scalar-relativistic r²SCAN gives an isolated system of one neutral palladium atom and one neutral lanthanum atom (lowest state found, φ defined by V(r) = (Z_1Z_2e²/4πε_0r)φ(r)) (remark: not checked against measurements) a screening function (0.35 Å apart) of 0.0872, a screening function (0.4 Å apart) of 0.0693, a screening function (0.45 Å apart) of 0.0561, a screening function (0.5 Å apart) of 0.0459, a screening function (0.6 Å apart) of 0.0307 and a screening function (0.7 Å apart) of 0.0207. r²SCAN ΔSCF on HSE06 geometries gives an O atom (bonded to 2 Hf at 2.03 to 2.07 Å and 1 La at 2.27 Å; bonded to the added La; 2.0 Å into the monoclinic HfO2 from the interface) at an O vacancy with 2 La in place of 2 Hf beside it (charge -2; 1.0 Å into the monoclinic HfO2 from the interface) in a stack of monoclinic-phase (001) HfO2 on top of a-SiO2 (remark: atoms' shifts narrowly missed their lab check; one small model of the interface; includes a wider rearrangement of the stack) a core-level O 1s binding-energy shift (relative to the mean line inside the monoclinic HfO2 without the defect) of -1.03 eV. r²SCAN+rVV10 gives TiO2 with a rutile-type crystal structure ((001) thin film, 25% of the lattice misfit with SnO2 taken up elastically, I212121 symmetry) (remark: not checked against measurements; its symmetry isn't settled) a strain energy relative to the stress-free cell of 6.0 meV per formula unit, a mean in-plane stress (positive if tensile) of 3.2 GPa and an imposed biaxial strain (positive if tensile) of 0.89 %. ωB97X-D3(BJ) gives the abstraction reaction SnCl4 + H → SnCl3 + HCl in the gas phase a Sn-Cl distance (reacting bond in the first reactant) of 2.28 Å, a Sn-Cl Mayer bond order (reacting bond in the first reactant) of 1.04 and a Hirshfeld charge on the Sn in the first reactant of 0.56 e. r²SCAN on r²SCAN+rVV10 geometries predicts that one CO2 molecule in organosilica glass (SiCOH) with Si:CH3 = 3:2 (model composition Si27C18O45H54) (remark: not checked against measurements; the glass is a bond-switching model) has a solution energy at the lowest site (from the free gas, negative if bound, median over 5 cells) of -0.10 eV. binary-encounter-Bethe (BEB) theory on Hartree-Fock orbitals with an ωB97M-V threshold gives gaseous W(C2H4)(CO)4 (name: tetracarbonyl(ethylene)tungsten) (remark: not checked against measurements; Hartree-Fock's electronic state may differ from DFT's) a total electron-impact ionization cross section at 8 eV of 0.0505 Å², a total electron-impact ionization cross section at 10 eV of 0.867 Å², a total electron-impact ionization cross section at 12 eV of 1.91 Å², a total electron-impact ionization cross section at 15 eV of 3.42 Å², a total electron-impact ionization cross section at 20 eV of 6.60 Å² and a total electron-impact ionization cross section at 30 eV of 12.8 Å². HSE06 (relaxed in HSE06) gives a single N-for-O substitution in an amorphous InGaZnO4 model obtained by cooling at 3 K ps⁻¹ (O site, originally CN = 3 with r(O–Ga) = 1.89, 1.89, 1.92 Å, EC − EF = 0, w.r.t. ½N2 and ½O2) (remark: a learned potential made the glass; not checked against measurements, and a related check on crystals missed; one site in one model; includes a lasting rearrangement of the glass) a formation energy (charge +1) of 5.11 eV and a formation energy (charge 0) of 4.60 eV. ωB97M-V//ωB97X-D3(BJ) predicts that the gas-phase dissociative electron attachment e⁻ + GaFBr → GaBr + F⁻ (remark: not checked against measurements) has a thermochemical threshold energy at 0 K of -0.25 eV. r²SCAN+rVV10 gives monoclinic P21/c HfO2 (-2% biaxial strain relative to the polar phase's (101) plane, lowest-energy orientation for this phase) (remark: the monoclinic phase is strongly distorted) a density of 10.097 g/cm³ and an effective polar phonon frequency of 252 cm-1. r2SCAN meta-GGA gives Cu interstitial migration in beta-gallium sesquioxide (path: the lowest for long-range travel along one line, charge +2) (remark: not checked against measurements) a migration barrier of 0.20 eV. r2SCAN meta-GGA gives amorphous indium zinc oxide (In:Zn = 1:5 in atomic ratio) with interstitial hydrogen (charge -1 (hydroxyl), O–Zn bond lengths 2.00, 2.03 and 2.08 Å, H to next O 1.61 Å) (remark: a learned potential made the glass; this method's wavenumbers just missed their lab check) a harmonic O-H stretch wavenumber of 2864 cm-1, a O-H bond length of 1.008 Å and a Bader charge of H of 0.61 e. r2SCAN meta-GGA predicts that an O atom (bonded to 1 In, 1 Ga and 2 Zn; 2.74 Å from the defect) at interstitial H (charge -1; as a hydroxyl; nearest metals Ga at 2.3 Å, Zn at 2.4 Å, Zn at 2.5 Å, Zn at 2.5 Å and In at 3.1 Å) in a-In–Ga–Zn–O with cation ratio In:Ga:Zn = 1:1:2 (remark: not checked against measurements; a learned potential made the glass; it may ionize in a larger cell; metals trap two of the electrons, and in HSE06 such forms are almost never as stable as charge +1; without the cell's charged background, about 0.2 eV higher per unit of positive charge; with the core hole its sign may differ) has an initial-state O 1s binding-energy shift (relative to its element's mean in the defect-free film) of -0.42 eV and an initial-state O 1s binding-energy shift (relative to the same atom without the defect) of -0.04 eV. transition-state theory on rev-vdW-DF2//r²SCAN+rVV10 (no better than guessing on published processes) predicts that the initial uptake of HfCl4 after the inhibitor butylphosphonic acid (100 Pa; a layer with a one-molecule gap in each cell wherever it stays) on bare Cu(111) vs. AlN(0001), surface Al atoms ¾ NH2-capped and ¼ NH3-capped (p_precursor = 10 Pa) (remark: this method missed its lab check on sticking probabilities; first steps on ideal surfaces, not a film's selectivity; this approach missed its lab check on selectivity; uptake on Cu(111) is rough) has a log10 of the uptake rate on Cu(111) over that on AlN (150 °C) of -13.2, a log10 of the uptake rate on Cu(111) over that on AlN (250 °C) of -10.5 and a log10 of the uptake rate on Cu(111) over that on AlN (350 °C) of -8.7. r²SCAN ΔSCF on HSE06 geometries gives a Si atom (bonded to 1 O at 1.62 Å and 3 Si at 2.38 to 2.45 Å; 0.4 Å into the Si from the interface) in a stack of HfSiO4 film on the Si(001) substrate (remark: atoms' shifts narrowly missed their lab check; one small model of the interface; the frozen core made Si's shifts 12% too large in test molecules) a core-level Si 2p binding-energy shift (relative to the mean line inside the Si) of 0.83 eV. LAK on r²SCAN geometries gives Al-doped 4H-SiC (P6₃mc, 1.3×10²¹ cm⁻³, 2.78% of Si sites substituted) (periodic supercell, dopant charge state q = 0, h site next to 4 C, undoped r2SCAN cell parameters, site point group 3m, SOC not included) (remark: the same calculation in HSE06 missed its lab check; another form is close in energy, and other methods may prefer it) a calculated change in the band gap (undoped host with as many holes in jellium) of 0.035 eV, an optical effective mass (undoped host with as many holes in jellium) of 1.06 m_e and a unscreened plasma energy (undoped host with as many holes in jellium) of 1.32 eV. r²SCAN+rVV10 predicts that a C atom (bonded to 3 H and C; one of 4 alike) of intact adsorbed Si(OEt)4 on pristine p(2×2)-reconstructed Si(100) with buckled dimers (surface coverage 0.85 nm⁻²) (remark: at best metastable, as a reacted form is lower) has a bond length C-H of 1.09 Å, a bond length C-C of 1.51 Å and a height above the adsorbate-free surface's top heavy atom of 2.3 Å.